At the r²SCAN+rVV10 on rescaled rev-vdW-DF2 geometries level, Pd in place of one Mo atom 2.3 Å below the Mo/Si-terminated tetragonal MoSi2(110) surface (remark: the same calculation in rev-vdW-DF2 missed its lab check on pure metals) shows a ΔE_sub (Pd from Pd(s), Mo to Mo(s)) of 2.00 eV and an energy of segregation from the corresponding site 4.6 Å deep to this site (negative if favorable) of -0.36 eV.
At the RPBE on r²SCAN geometries level, B substituting for Cu in amorphous Cu50Ta50 (mean of the per-site values) (remark: not checked against measurements; a learned potential made the glass; only 2 sites gave a value) shows an E_sub (vs. bulk B and bulk Cu) of 0.08 eV.
At the r²SCAN level, Pd substituting for W in amorphous W4N (mean of the per-site values) (remark: not checked against measurements; a learned potential made the glass) shows an E_sub (vs. bulk Pd and bulk W) of 0.30 eV.
According to r²SCAN+rVV10 on rescaled rev-vdW-DF2 geometries, the Pd_Co defect 0.7 Å beneath the Si-terminated (111) surface of CoSi2 (remark: the same calculation in rev-vdW-DF2 missed its lab check on pure metals; the thin clean slab is slightly more stable with its upper planes slid) has an E_sub (Pd from Pd(s), Co to FM Co(s)) of -0.10 eV and an energy of segregation from the corresponding site 3.8 Å deep to this site (negative if favorable) of -0.62 eV.
According to RPBE on r²SCAN geometries, K substituting for Ru in amorphous Ru70Ta30 (mean of the per-site values) (remark: not checked against measurements; a learned potential made the glass) has an E_sub (vs. bulk K and bulk Ru) of 5.51 eV.
According to BEEF-vdW on rescaled rev-vdW-DF2 geometries, the Rh_Ti defect 0.4 Å beneath the Si/Ti-terminated (210) surface of TiSi (axes labelled so that b < c < a) (remark: the same calculation in rev-vdW-DF2 missed its lab check on pure metals) has a ΔE_sub (Rh from Rh(s), Ti to Ti(s)) of -0.13 eV and an energy of segregation from the corresponding site 5.1 Å deep to this site (negative if favorable) of -1.26 eV.
According to RPBE on rescaled rev-vdW-DF2 geometries, Ir substituting for one Mo atom in the first layer of the Mo(100) surface (remark: the same calculation in rev-vdW-DF2 missed its lab check on pure metals) has a ΔE_sub (Ir from Ir(s), Mo to Mo(s)) of -1.07 eV and an energy of segregation from the corresponding site 4.6 Å deep to this site (negative if favorable) of -1.15 eV.
At the r²SCAN+rVV10 on rescaled rev-vdW-DF2 geometries level, a single Ni-for-Si substitution 2.8 Å deep in the Si/Ti-terminated C54-TiSi2(131) slab (crystal axes a, b, c in order of increasing length) (remark: the same calculation in rev-vdW-DF2 missed its lab check on pure metals) shows a substitutional formation energy referenced to ferromagnetic solid Ni and to solid Si of 0.76 eV and an energy of segregation from the corresponding site 4.6 Å deep to this site (negative if favorable) of -0.49 eV.
At the BEEF-vdW on rescaled rev-vdW-DF2 geometries level, a substitutional Ir atom in the topmost atomic layer of the stepped Rh(211) surface (remark: the same calculation in rev-vdW-DF2 missed its lab check on pure metals) shows a ΔE_sub (Ir from Ir(s), Rh to Rh(s)) of 0.30 eV and an energy of segregation from the corresponding site 4.5 Å deep to this site (negative if favorable) of 0.36 eV.
According to BEEF-vdW on rescaled rev-vdW-DF2 geometries, Ru/Si-terminated CsCl-type RuSi(110) with one Ru atom replaced by H at a depth of 2.2 Å (H sitting off-center within the vacancy, E_f of the vacancy included) (remark: the same calculation in rev-vdW-DF2 missed its lab check on pure metals) has an E_f(H_Ru) with μ_H = ½ E(H2, g) and μ_Ru from bulk Ru of 2.84 eV and an energy of segregation from the corresponding site 4.2 Å deep to this site (negative if favorable) of -0.29 eV.
At the BEEF-vdW on rescaled rev-vdW-DF2 geometries level, a single Ir dopant replacing a host atom 4.5 Å under the Pd(111) surface (remark: the same calculation in rev-vdW-DF2 missed its lab check on pure metals) shows a ΔE_sub (Ir from Ir(s), Pd to Pd(s)) of 0.48 eV.
At the BEEF-vdW on rescaled rev-vdW-DF2 geometries level, Rh_Al in Al3Sc(111) (Al/Sc-terminated, site depth 4.9 Å) (remark: the same calculation in rev-vdW-DF2 missed its lab check on pure metals) shows a ΔE_sub (Rh from Rh(s), Al to Al(s)) of -0.93 eV.
At the PBEsol on r²SCAN geometries level, Pt substituting for Mo in amorphous MoN (mean of the per-site values) (remark: not checked against measurements; a learned potential made the glass) shows an E_sub (vs. bulk Pt and bulk Mo) of 2.50 eV.
According to BEEF-vdW on rescaled rev-vdW-DF2 geometries, Mo in place of one Ta atom 0.6 Å below the N-terminated ε-TaN(10-11) surface (remark: the same calculation in rev-vdW-DF2 missed its lab check on pure metals) has a ΔE_sub (Mo from Mo(s), Ta to Ta(s)) of 1.00 eV and an energy of segregation from the corresponding site 3.7 Å deep to this site (negative if favorable) of -1.00 eV.
At the BEEF-vdW on rescaled rev-vdW-DF2 geometries level, C substituting for one Ti atom in the first layer of the Ti(0001) surface (relaxed C position: off-site) (remark: the same calculation in rev-vdW-DF2 missed its lab check on pure metals; magnetic, but relaxed without spin) shows a C-on-Ti formation energy E_form (chemical potentials: gas-phase CH4 − 2 H2 for C, elemental solid for Ti) of 0.88 eV.
According to r²SCAN, K substituting for Ta in amorphous Ta40W35Si25 (mean of the per-site values) (remark: not checked against measurements; a learned potential made the glass; only 2 sites gave a value) has an E_sub (vs. bulk K and bulk Ta) of 5.94 eV.
According to PBEsol on r²SCAN geometries, Mg substituting for Mo in amorphous MoN (mean of the per-site values) (remark: not checked against measurements; a learned potential made the glass) has an E_sub (vs. bulk Mg and bulk Mo) of 0.09 eV.
At the BEEF-vdW on rescaled rev-vdW-DF2 geometries level, Ru_Si in Ti5Si3(0001) (top surface layer, Si/Ti-terminated) (remark: the same calculation in rev-vdW-DF2 missed its lab check on pure metals) shows a ΔE_sub (Ru from Ru(s), Si to Si(s)) of 1.08 eV.
At the r²SCAN level, Zn on Ni's site in amorphous Ni50Ta50 (mean over sites) (remark: not checked against measurements; a learned potential made the glass; only 2 sites gave a value) shows an E_sub (vs. bulk Zn and bulk Ni) of 0.50 eV.
According to RPBE on r²SCAN geometries, Sb substituting for Zr in amorphous ZrB2 (mean of the per-site values) (remark: not checked against measurements; a learned potential made the glass) has an E_sub (vs. bulk Sb and bulk Zr) of 3.90 eV.
At the RPBE on r²SCAN geometries level, Na substituting for Zr in amorphous Zr41Si11N48 (mean of the per-site values) (remark: not checked against measurements; a learned potential made the glass) shows an E_sub (vs. bulk Na and bulk Zr) of 2.53 eV.
According to RPBE on rescaled rev-vdW-DF2 geometries, one Zr-for-Si substitution 5.1 Å deep in PtSi(011) with Si termination (indexed with b < a < c) (remark: the same calculation in rev-vdW-DF2 missed its lab check on pure metals) has a ΔE_sub (Zr from Zr(s), Si to Si(s)) of 0.29 eV.
According to RPBE on rescaled rev-vdW-DF2 geometries, Zr in place of one Si atom in the top plane of the Si-terminated TaSi2(10-12) surface (remark: the same calculation in rev-vdW-DF2 missed its lab check on pure metals) has a ΔE_sub (Zr from Zr(s), Si to Si(s)) of 0.86 eV and an energy of segregation from the corresponding site 4.2 Å deep to this site (negative if favorable) of -0.92 eV.
At the PBEsol on r²SCAN geometries level, Zn substituting for Ru in amorphous Ru50Ti50 (mean of the per-site values) (remark: not checked against measurements; a learned potential made the glass) shows an E_sub (vs. bulk Zn and bulk Ru) of 0.14 eV.